Calculated properties

## C₂H₅ClN₄ (space group P2₁/c)
r2SCAN+rVV10 shifted to the HSE06 gap results
direct-transition absorption onset at α = 1 × 10⁴ cm⁻¹: 5.60 eV
calculated offset of the absorption onset above the band gap: 0.04 eV
direct-transition absorption onset at α = 10 × 10⁴ cm⁻¹: 6.13 eV
α_direct at λ = 589 nm: 0.00 per μm
ideal solar conversion efficiency of a 0.5 micron thick PV cell without phonon-assisted absorption: 0.0 %